Computed values

crystal & case & functional & remark & thermochemical threshold E_th(0 K) [eV] \\
\hline
the gas-phase dissociative electron attachment e⁻ + CHF2CF2 → C2F4⁻ + H & parent molecule: 1,1,2,2-tetrafluoroethyl radical & PBE0-D3(BJ)//ωB97X-D3(BJ) & not checked against measurements & 2.16 \\
the gas-phase ion-pair formation e⁻ + TiMeCl3 → TiMeCl2⁺ + Cl⁻ + e⁻ & - & PBE0-D3(BJ)//ωB97X-D3(BJ) & not checked against measurements & 8.88 \\
gas-phase dissociative electron attachment e⁻ + GeHMe → GeMe + H⁻ & - & PBE0-D3(BJ)//ωB97X-D3(BJ) & not checked against measurements & 2.20 \\
gas-phase dissociative ionization e⁻ + InMe3(NCMe) → InMe2(NCMe)⁺ + CH3 + 2 e⁻ & NCMe: acetonitrile & B2GP-PLYP-D3(BJ)//ωB97X-D3(BJ) & not checked against measurements & 7.50 \\
the gas-phase dissociative electron attachment e⁻ + Ge(O)H → GeH + O⁻ & - & B2GP-PLYP-D3(BJ)//ωB97X-D3(BJ) & not checked against measurements & 3.09 \\
the gas-phase dissociative electron attachment e⁻ + ZrCpF3 → ZrF3 + Cp⁻ & - & r2SCAN-D4//ωB97X-D3(BJ) & not checked against measurements & 2.32 \\
gas-phase dissociative electron attachment e⁻ + W(vinyl)F5 → W(vinyl)F4 + F⁻ & - & ωB97M-V//ωB97X-D3(BJ) & not checked against measurements & 0.72 \\
gas-phase dissociative electron attachment e⁻ + Ir(EtCp) → Ir + EtCp⁻ & - & r2SCAN-D4//ωB97X-D3(BJ) & not checked against measurements; includes a large, rough spin-orbit shift & 1.49 \\
gas-phase dissociative electron attachment e⁻ + Ir(dmae)2 → Ir(dmae)⁻ + dmae & dmae: 2-dimethylaminoethoxo & B2GP-PLYP-D3(BJ)//ωB97X-D3(BJ) & not checked against measurements; a ground state's spin is unsure & 5.45 \\
dissociative ionization of gaseous MoCl₂(OH) into MoCl(OH) + Cl⁺ + 2 e⁻ by electron impact & - & CCSD(T)//ωB97X-D3(BJ) & not checked against measurements & 17.03 \\
gas-phase dissociative ionization e⁻ + GeMe(SiH3) → Ge(SiH3)⁺ + CH3 + 2 e⁻ & - & r2SCAN-D4//ωB97X-D3(BJ) & not checked against measurements & 10.16 \\
gas-phase EI fragmentation ScCl₂(SH) + e⁻ → [ScCl(SH)]⁺ + Cl + 2e⁻ & - & ωB97M-V//ωB97X-D3(BJ) & not checked against measurements & 12.07 \\